Calculated properties

With r2SCAN with semicore states, we obtain for an O atom (bonded to 3 In at 2.07 to 2.12 Å) in amorphous In-Ga oxide (In:Ga = 3:1) (defect-free, quenched sample 6) (remark: such values missed their lab check; a learned potential made the glass) a ¹⁷O quadrupolar coupling constant C_Q of 4.29 MHz.